Calculated properties

At the DFT (LDA) level, Zr4Ti4SiGe3 (I4mm) (remark: doubtful: it includes the strain energy of another functional's geometry) shows an energy of mixing ΔE_mix (reference states: ZrTiSi and ZrTiGe, both in space group P4/nmm) of -0.077 meV atom⁻¹.

At the MS1 level, Zr2Ti2SiGe (Imma) (remark: doubtful: it includes the strain energy of another functional's geometry) shows an energy of mixing ΔE_mix (reference states: ZrTiSi and ZrTiGe, both in space group P4/nmm) of 0.419 meV atom⁻¹.